Simulation summary

Within HSE06 on r2SCAN geometries, a Zn atom (bonded to 4 O; 3.34 Å from the defect) at an O vacancy holding one H (charge -1; as H on metal; the missing O was bonded to 3 In and 1 Ga; nearest metals Ga at 2.0 Å, In at 2.2 Å, In at 2.3 Å, In at 2.7 Å and In at 3.0 Å) in amorphous InGaZnO4 of low density (5.53 g/cm³) (remark: such values missed their lab check; a learned potential made the glass; metals trap two of the electrons, and in HSE06 such forms are almost never as stable as charge +1) is found to have a ⁶⁷Zn C_Q of 17.0 MHz.